Crystal  System  Method  Remark  Shortest H–Ru bond length between adsorbate and surface [Å]
atomic H adsorbed on Ru/Si-terminated CsCl-type RuSi(110) precovered with 10.3 H per nm²  0.97 nm² cell  rev-vdW-DF2  an adsorbed state may be short-lived  1.64